First-principles data

Task: estimate the PBEsol (partly with r²SCAN force constants) + T-matrix and Boltzmann transport result for an As_O center in bixbyite In2O3 (Ia-3) (1E20 defects/cm3 of charge +1, As relaxes away from the ideal site, phonon scattering by carriers not included) (remark: the same calculation in r2SCAN missed its lab check on dopants that give free carriers; the defect's scattering is probably a little low).
Answer: κL (300 K, boundary MFP 20 nm) 2.94 W/m·K, κL (300 K, boundary MFP 100 nm) 4.37 W/m·K and κL (300 K, boundary MFP 1000 nm) 6.99 W/m·K